Calculated properties

Q: What does DFT-PBEsol give for the (10-10) surface of AlVC2 (space group P63mc) (5.7 Å film)?
A: The mean distance to the nearest neighbour is 1.953 Å, the distance between the film's outermost nuclei is 4.754 Å and the shortest distance between two atoms is 1.895 Å.

Task: estimate the PET-OMat-S (machine-learned potential) result for a neutral C interstitial in Zr3Mo3Bi2 (space group R32) (32-atom cell, from the pure elements).
Answer: formation energy 0.32 eV

Q: What does DFT-PBEsol give for the (11-20) surface of SrSi2 (space group R-3m) (9.7 Å film)?
A: The surface energy is 0.97 J/m².

Q: What does DFT (LDA) give for titanium-site antimony in pyrophanite (manganese(II) titanate) (1-in-8 replacement) (remark: doubtful: it includes the strain energy of another functional's geometry)?
A: The substitution energy is 7.33 eV.